Computed values

| crystal | space group | system | functional | remark | result | expt. |
|---|---|---|---|---|---|---|
| monoclinic ordered CdS0.5Se0.375Te0.125 | Pm | - | PBE | - | heat of formation -0.60 eV atom⁻¹ | - |
| trigonal SnVS3Se | P3m1 | - | PBE+D3(BJ) | - | spin polarisation in the vicinity of the Fermi level 88.84 %; largest atomic spin magnetic moment 1.113 μ_B | - |
| orthorhombic gallium niobate (GaNbO4) | Pmc21 | - | SevenNet-0 (machine-learned potential) | - | lowest zone-center optical phonon frequency (negative if imaginary) 39.30 cm-1 | - |
| rhombohedral GeTiO3 | R-3 | - | PBEsol | - | lowest zone-center optical phonon frequency (negative if imaginary) 100.8 cm-1 | - |
| GeBiSbTe4 | - | sheet, +1% biaxial strain in its plane | LDA | doubtful | EA 5.38 eV | - |
| WSeTe | - | sheet | r2SCAN | doubtful | EA 3.10 eV | - |
| cubic Ca3PCl3 | - | - | PET-MAD-S 1.6 (machine-learned potential) | - | heat of formation -2.33 eV atom⁻¹ | - |
| monoclinic molybdenum dibromide dioxide (MoO2Br2) | Cc | - | LDA | - | average volume per atom 21.1 Å³ per atom | - |
| Fe3TlTe3 | P63/m | - | LDA | - | DOS within ~0.4 eV of E_F 0.635 states/eV per atom; spin polarisation in the vicinity of the Fermi level 37.59 %; largest atomic spin magnetic moment 2.187 μ_B | - |
| trigonal Ni2RuGe6 | P-3m1 | on the lattice of RuNi2Si6 | PBEsol | - | mean nearest-neighbor separation 2.342 angstrom; average distance from the Ge site to its first coordination shell 2.555 angstrom | - |
| orthorhombic ordered Ge0.5Si0.5O2 | Cmmm | +1% uniaxial strain along [010] | PBE | - | low-frequency dielectric constant 14.4 | - |
| orthorhombic CrTa2C3 | Immm | - | PBEsol | - | average volume per atom 10.3 Å³ per atom | - |
| BaGeF6 | R-3m | +2.4% biaxial strain in the (0001) plane | LDA | - | calculated minimum direct band gap 5.271 eV | - |
| trigonal Ga2YN3 | P-3m1 | - | PW91 | - | directional harmonic mean hole mass ⟨1/m_h*⟩⁻¹ 0.689 m0 | - |
| trigonal SnTiS3Se | P3m1 | - | PBE | doubtful: it includes the strain energy of another functional's geometry | heat of formation -0.74 eV atom⁻¹ | - |
| orthorhombic GeSi2 | Imma | at 4.5 GPa | LDA | - | lowest zone-center optical phonon frequency (negative if imaginary) 99.86 cm-1 | - |
| tetragonal Al2CoTa | I-4m2 | - | MACE-MPA-0 (machine-learned potential) | - | shear modulus (VRH average) 45.93 GPa; isotropic Young's modulus in the Voigt–Reuss–Hill (VRH) scheme 126.1 GPa; elastic constant C11 213.7 GPa; elastic constant C12 184.6 GPa; elastic constant C13 135.1 GPa; elastic constant C33 182.6 GPa | - |
| AlF3 | Pm-3m | +2% biaxial strain in the (001) plane, other dimensions held | PBEsol | - | calculated minimum direct band gap 8.058 eV | unstrained AlF3 (R-3c): band gap = 11.0 eV (approximate value) |
| cubic TiNi4SiO8 | F-43m | +1.6% uniaxial strain along [001] | SevenNet-l3i5 (machine-learned potential) | - | strain energy per atom 1.351 meV/atom; uniaxial stress (+ tensile, − compressive) 2.659 GPa | - |
| tetragonal PbCaTe2 | P4/mmm | - | TPSS | - | electron effective mass m* 0.14 m0 | - |
| trigonal Cu2Co | P-3m1 | - | PBE+D2 | - | magnetization M 0.51 μB/atom | - |
| trigonal InGa2P2Sb | P3m1 | - | LDA | - | B_0 68 GPa | - |
| CsCl-type AgLi | Pm-3m | - | PBE | without LO-TO splitting | highest optical phonon frequency at Γ 312 cm-1 | - |
| monoclinic Zn3S2Se | Cm | - | vdW-DF2 | - | electron effective mass m* 0.12 m0 | - |